First-principles data

r2SCAN+rVV10 predicts that Gd₂SnO₅ in C2/m has a cell volume per atom of 14.2 Å3/atom.